DFT results

When the reaction SiH2Cl* + H* → SiH2* + HCl(g) (elimination from an adsorbed fragment; the group's Cl leaves with the other site's H, and its Si atom bonds to that site) at the two atoms of one dimer (Si-SiH2Cl and Si-H) on otherwise H-terminated Si(001)-(2×1) (2.36 nm² simulation cell) is calculated with transition-state theory on rev-vdW-DF2//r2SCAN+rVV10 (remark: not checked against measurements), the log₁₀ of the first-order rate constant for crossing the barrier from the start of the path, in s⁻¹, at 400 °C is -4.9, the log₁₀ of the first-order rate constant for crossing the barrier from the start of the path, in s⁻¹, at 600 °C is -0.8, the log₁₀ of the first-order rate constant for crossing the barrier from the start of the path, in s⁻¹, at 800 °C is 1.8 and the log₁₀ of the first-order rate constant for crossing the barrier from the start of the path, in s⁻¹, at 1000 °C is 3.6.
We ran transition-state theory on RPBE//r2SCAN+rVV10 on the reaction O-H* + AlMe2(OiPr) → O-AlMe(OiPr)* + CH4 (first ligand exchange) on α-Al2O3(0001), hydroxylated, 15.3 bridging OH groups/nm² (1.37 nm² simulation cell) (remark: r2SCAN+rVV10 missed its lab check on barriers) and found that its log10 of the surface reaction rate constant in s⁻¹, starting from the adsorbed state, at 100 °C is 2.4, its log10 of the surface reaction rate constant in s⁻¹, starting from the adsorbed state, at 200 °C is 4.5, its log10 of the surface reaction rate constant in s⁻¹, starting from the adsorbed state, at 300 °C is 5.9 and its log10 of the surface reaction rate constant in s⁻¹, starting from the adsorbed state, at 400 °C is 6.8.
When the reaction O-H* + Si(nPr)(OMe)3 → O-Si(OMe)3* + C3H8 (first ligand exchange) on amorphous SiO2 with 4.1×10¹⁴ OH/cm² (1.45 nm² simulation cell) is calculated with transition-state theory on rev-vdW-DF2//r2SCAN+rVV10 (remark: r2SCAN+rVV10 missed its lab check on barriers; one patch of a glass that a learned potential made), the log10 of the surface reaction rate constant in s⁻¹, starting from the adsorbed state, at 100 °C is -15.0, the log10 of the surface reaction rate constant in s⁻¹, starting from the adsorbed state, at 200 °C is -9.2, the log10 of the surface reaction rate constant in s⁻¹, starting from the adsorbed state, at 300 °C is -5.3 and the log10 of the surface reaction rate constant in s⁻¹, starting from the adsorbed state, at 400 °C is -2.6.
When the reaction GeH3* + H* → GeH2* + H2(g) (elimination from an adsorbed fragment; the group's H leaves with the other site's H) at neighbouring atoms of two dimers in one row (Ge-GeH3 and Ge-H) on otherwise H-terminated Si(001)-(2×1) (2.36 nm² simulation cell) is calculated with transition-state theory on rev-vdW-DF2//r2SCAN+rVV10 (remark: not checked against measurements), the log10(k/s⁻¹) at 400 °C is -0.2, the log10(k/s⁻¹) at 600 °C is 3.2, the log10(k/s⁻¹) at 800 °C is 5.4 and the log10(k/s⁻¹) at 1000 °C is 6.9.
We ran transition-state theory on HSE06-D3(BJ)//r2SCAN+rVV10 on the reaction O-H* + AlEt3 → O-AlEt2* + C2H6 (first ligand exchange) on amorphous HfO2 with 6.7×10¹⁴ OH/cm² (1.19 nm² simulation cell) (remark: r2SCAN+rVV10 missed its lab check on barriers; one patch of a glass that a learned potential made) and found that its log10 of the surface reaction rate constant in s⁻¹, starting from the adsorbed state, at 100 °C is 5.6, its log10 of the surface reaction rate constant in s⁻¹, starting from the adsorbed state, at 200 °C is 7.0, its log10 of the surface reaction rate constant in s⁻¹, starting from the adsorbed state, at 300 °C is 7.8 and its log10 of the surface reaction rate constant in s⁻¹, starting from the adsorbed state, at 400 °C is 8.4.
We ran transition-state theory on RPBE//r2SCAN+rVV10 on the reaction MoO2Cl2 → MoO2Cl* + Cl* (dissociative adsorption) on bare Ge(100), with buckled dimers (p(2×2)) (1.28 nm² simulation cell) (remark: r2SCAN+rVV10 missed its lab check on barriers) and found that its log10 of the surface reaction rate constant in s⁻¹, starting from the adsorbed state, at 100 °C is 8.1, its log10 of the surface reaction rate constant in s⁻¹, starting from the adsorbed state, at 200 °C is 9.1, its log10 of the surface reaction rate constant in s⁻¹, starting from the adsorbed state, at 300 °C is 9.8 and its log10 of the surface reaction rate constant in s⁻¹, starting from the adsorbed state, at 400 °C is 10.2.
We ran transition-state theory on HSE06-D3(BJ)//r2SCAN+rVV10 on the reaction N-AlMeCl* + NH3 → N-AlCl(NH2)* + CH4 (co-reactant's ligand exchange; following N-H* + AlMe2Cl → N-AlMeCl* + CH4; the grafted Al is bonded to one N and one NH2 of the surface) on AlN(10-10) passivated with NH2 on Al and H on N, one on each top-layer atom (0.93 nm² simulation cell) (remark: r2SCAN+rVV10 missed its lab check on barriers) and found that its log10 of the surface reaction rate constant in s⁻¹, starting from the adsorbed state, at 300 °C is -0.4 and its log10 of the surface reaction rate constant in s⁻¹, starting from the adsorbed state, at 400 °C is 1.6.
We ran transition-state theory on r2SCAN+rVV10 on the reaction NH2* + H* → NH3(g) (recombinative desorption) at two neighbouring top atoms (Ga-NH2 and Ga-H) on H-terminated Al0.25Ga0.75N(0001) apart from the reaction site (θ_H = 0.75 ML, cell area 1.04 nm²) (remark: this method missed its lab check on barriers; one random arrangement of the alloy; the products lie above the transition state; the surface rearranged as it relaxed) and found that its log10(k/s⁻¹) at 700 °C is 5.8, its log10(k/s⁻¹) at 900 °C is 7.1 and its log10(k/s⁻¹) at 1100 °C is 8.1.